DFT results

r²SCAN+rVV10 predicts that a neutral Te atom on Si's site in H-covered Si(001)-2×1, strained by +3.0% in its plane (2.51 nm² supercell) has a mean length of the Te atom's bonds to the host (in the top atomic layer) of 2.68 Å, a mean length of the Te atom's bonds to the host (in the second atomic layer) of 2.74 Å, a mean length of the Te atom's bonds to the host (in the third atomic layer (between the dimer rows)) of 2.74 Å, a mean length of the Te atom's bonds to the host (in the third atomic layer (under a dimer row)) of 2.63 Å, a mean length of the Te atom's bonds to the host (in the fourth atomic layer (between the dimer rows)) of 2.74 Å and a mean length of the Te atom's bonds to the host (in the fourth atomic layer (under a dimer row)) of 2.62 Å.